DFT results

With LDA, we obtain for Ca substituting for Li in NaLiC2 in Imm2 (1 in 8) (remark: doubtful) a total spin magnetic moment of the cell of 0.001 μB and a largest atomic spin magnetic moment of 0.000 μB.
Calculations on a substitutional In impurity at the Sn site in a sheet of hafnium tin molybdenum sulfide HfSnMoS6 (1 in 4) with PBEsol (remark: doubtful: the moment doesn't fit the electron count, so bands are partly filled on this k-mesh) yield a total spin magnetic moment of the cell of 0.500 μB and a largest atomic spin magnetic moment of 0.222 μB.
With PBEsol, we obtain for a substitutional Se impurity at the P site in tetragonal Al3PSb2 in I-4m2 (1 in 5) (remark: doubtful) a total spin magnetic moment of the cell of 0.240 μB and a largest atomic spin magnetic moment of 0.006 μB.
Calculations on a neutral Ti vacancy in orthorhombic copper cobalt titanium oxide CuCoTiO4 in Imma (28-atom cell) with PBEsol yield a total spin magnetic moment of the cell of 4 μB and a largest atomic spin magnetic moment of 0.398 μB.
Calculations on a neutral O vacancy (site 2 of 4) in orthorhombic hafnium zirconium titanium oxide HfZr2TiO8 in Cmm2 (24-atom cell) with PBEsol (remark: doubtful) yield a total spin magnetic moment of the cell of 0.440 μB and a largest atomic spin magnetic moment of 0.055 μB.
Calculations on a substitutional Cd impurity at the In site in trigonal indium gallium aluminum phosphide InGaAlP3 in P3m1 (1 in 4) with PBE (remark: doubtful: the moment doesn't fit the electron count, so bands are partly filled on this k-mesh) yield a total spin magnetic moment of the cell of 0.552 μB and a largest atomic spin magnetic moment of 0.068 μB.
With PBE+D3(BJ), we obtain for a neutral Si vacancy (site 1 of 3) in Ge3Si3N8 in Cc (28-atom cell) a total spin magnetic moment of the cell of 4 μB and a largest atomic spin magnetic moment of 0.646 μB.
Calculations on a substitutional Pb impurity at the In site in rhombohedral indium scandium oxide InSc3O6 in R3 (1 in 4) with LDA yield a total spin magnetic moment of the cell of 1 μB and a largest atomic spin magnetic moment of 0.379 μB.